Calculated properties

| compound | case | method | remark | 0 K thermochemical threshold energy [eV] |
|---|---|---|---|---|
| gas-phase dissociative ionization e⁻ + GaMe2(CH2tBu) → GaMe(CH2tBu)⁺ + CH3 + 2 e⁻ | - | r2SCAN-D4//ωB97X-D3(BJ) | not checked against measurements | 8.62 |
| the gas-phase ion-pair formation e⁻ + HfH2 → HfH⁺ + H⁻ + e⁻ | - | ωB97M-V//ωB97X-D3(BJ) | not checked against measurements; spin-contaminated | 8.90 |
| the gas-phase dissociative electron attachment e⁻ + CH3C≡CH → C2H + CH3⁻ | parent molecule: propyne | r2SCAN-D4//ωB97X-D3(BJ) | not checked against measurements | 5.32 |
| the gas-phase dissociative ionization e⁻ + YCp2 → YCp + Cp⁺ + 2 e⁻ | - | B2GP-PLYP-D3(BJ)//ωB97X-D3(BJ) | not checked against measurements; a ground state's spin is unsure | 12.44 |
| the gas-phase dissociative electron attachment e⁻ + BH2(CO) → BH2⁻ + CO | - | B2GP-PLYP-D3(BJ)//ωB97X-D3(BJ) | not checked against measurements; a ground state's spin is unsure | 2.06 |
| gas-phase dissociative electron attachment e⁻ + TiCl2(NMe2) → TiCl2 + NMe2⁻ | - | ωB97M-V//ωB97X-D3(BJ) | not checked against measurements | 2.88 |
| dissociative attachment process e + HCOF → F⁻ + HCO in the gas phase | - | CCSD(T)//ωB97X-D3(BJ) | not checked against measurements | 1.77 |
| the gas-phase dissociative ionization e⁻ + TeOF4 → TeF4⁺ + O + 2 e⁻ | - | ωB97M-V//ωB97X-D3(BJ) | not checked against measurements; unsure, as CCSD(T) disagrees | 13.83 |
| gas-phase dissociative ionization e⁻ + B(vinyl) → B⁺ + C2H3 + 2 e⁻ | - | PBE0-D3(BJ)//ωB97X-D3(BJ) | not checked against measurements | 12.86 |
| gas-phase dissociative ionization e⁻ + iBu → CH3CH(CH)CH3⁺ (rearranged) + H + 2 e⁻ | parent molecule: isobutyl radical | r2SCAN-D4//ωB97X-D3(BJ) | not checked against measurements | 10.10 |
| gas-phase dissociative electron attachment e⁻ + RhCp(CO)(NCMe) → RhCp(CO)⁻ + MeCN | NCMe: acetonitrile | ωB97M-V//ωB97X-D3(BJ) | not checked against measurements | -0.19 |
| the gas-phase ion-pair formation e⁻ + CuF(NH2) → Cu(NH2)⁺ + F⁻ + e⁻ | - | B2GP-PLYP-D3(BJ)//ωB97X-D3(BJ) | not checked against measurements; the double hybrid and the other functionals disagree | 8.01 |
| gas-phase dissociative ionization e⁻ + AlH(SiMe3) → AlH + SiMe3⁺ + 2 e⁻ | - | CCSD(T)//ωB97X-D3(BJ) | not checked against measurements | 7.75 |
| Br⁻ + GeO⁺ ion-pair channel of gas-phase GeOBr under electron impact | - | ωB97M-V//ωB97X-D3(BJ) | not checked against measurements | 8.24 |
| gas-phase ion-pair formation e⁻ + Sn(O)Me2 → SnMe2⁺ + O⁻ + e⁻ | - | ωB97M-V//ωB97X-D3(BJ) | not checked against measurements; unsure, as CCSD(T) disagrees | 9.74 |
| gas-phase dissociative electron attachment e⁻ + ZrCl2(NEtMe) → ZrCl2⁻ + NEtMe | - | PBE0-D3(BJ)//ωB97X-D3(BJ) | not checked against measurements | 2.73 |
| the gas-phase dissociative electron attachment e⁻ + Si(vinyl)Cl3 → Si(vinyl)Cl2⁻ + Cl | - | CCSD(T)//ωB97X-D3(BJ) | not checked against measurements | 2.42 |
| gas-phase ion-pair formation e⁻ + GaCl2(Me-amd) → GaCl(Me-amd)⁺ + Cl⁻ + e⁻ | Me-amd: N,N'-dimethylacetamidinato | B2GP-PLYP-D3(BJ)//ωB97X-D3(BJ) | not checked against measurements | 7.00 |
| the gas-phase dissociative ionization e⁻ + Rh(CO)(N2) → Rh(CO)⁺ + N2 + 2 e⁻ | - | PBE0-D3(BJ)//ωB97X-D3(BJ) | not checked against measurements | 8.67 |
| gas-phase dissociative ionization e⁻ + MoO2(NEt2) → MoO2⁺ + NEt2 + 2 e⁻ | - | PBE0-D3(BJ)//ωB97X-D3(BJ) | not checked against measurements | 12.48 |
| gas-phase dissociative ionization e⁻ + Mg(NH2)(OtBu) → Mg(OtBu)⁺ (rearranged) + NH2 + 2 e⁻ | - | B2GP-PLYP-D3(BJ)//ωB97X-D3(BJ) | not checked against measurements | 10.62 |
| dissociative electron attachment to gas-phase InH₂(AsH₃) producing InH₂⁻ and AsH₃ | - | CCSD(T)//ωB97X-D3(BJ) | not checked against measurements | -1.17 |
| gas-phase dissociative ionization e⁻ + Ti(iPr)Cl3 → TiCl3⁺ + iPr + 2 e⁻ | - | ωB97M-V//ωB97X-D3(BJ) | not checked against measurements | 11.06 |
| gas-phase dissociative ionization e⁻ + WF5(NEtMe) → WF4(NEtMe) + F⁺ + 2 e⁻ | - | PBE0-D3(BJ)//ωB97X-D3(BJ) | not checked against measurements | 21.83 |